- Ru (ruthenium metal) [#194], Os diffusing by the vacancy mechanism, Ru-site substitutional–vacancy pair, vacancy also on the Ru site: r2SCAN meta-GGA Bader charge of Os in the lowest-energy configuration -0.13 e, local magnetic moment on Os in the most stable configuration 0 Bohr magnetons, defect relaxation volume in the ground state -3.7 Å3, closest Os-Ru contact in the lowest-energy structure 2.63 angstrom
- NbSi₂ (niobium disilicide) [#180], Os interstitial migration: r2SCAN meta-GGA Bader charge on Os at the saddle point -2.02 e, transition-state osmium magnetic moment 0 Bohr magnetons, relaxation volume at the saddle point 21.6 Å3, minimum Os-Si distance at the transition state 2.21 angstrom, minimum Os-Nb distance at the transition state 2.51 angstrom
- TaN [P-62m], Os on N's site: r2SCAN meta-GGA Bader charge on Os -1.39 e, Os magnetic moment 0 Bohr magnetons, relaxation volume ΔV_rel 16.9 Å3, minimum Os-Ta distance 2.25 angstrom, minimum Os-N distance 2.26 angstrom
- N₃Ta₄ [#139], Os interstitial migration, vacancy-ordered rock-salt structure: r2SCAN meta-GGA Bader charge on Os at the saddle point -1.31 e, transition-state osmium magnetic moment 0 Bohr magnetons, relaxation volume at the saddle point 24.0 Å3, minimum Os-N distance at the transition state 2.19 angstrom, minimum Os-Ta distance at the transition state 2.38 angstrom